formula, symmetry, system, functional, lowest optical phonon frequency at Γ (imaginary shown as negative) [cm^-1]
crystalline borazine (BNH2), -, pressure: 2 GPa, PET-MAD-S 1.6+D3(BJ) (machine-learned potential), 64.38
In5BN5As, Cm, -, SevenNet-0 (machine-learned potential), 48.06
VNbLi2Te4, P-6m2, -, PET-OMat-S (machine-learned potential), 42.15
ScBiSe3, P21/m, -, DFT-PBEsol, 34.26
Ba4BiTe2I, I4/mmm, -, DFT (LDA), 35.29
Al3Pt5, Cmmm, -, MACE-MPA-0 (machine-learned potential), 35.06
Hg6S2SeTe3, P3m1, -, SevenNet-l3i5 (machine-learned potential), 12.32
Au8Fe3, C2/m, -, EAM (force field), 44.91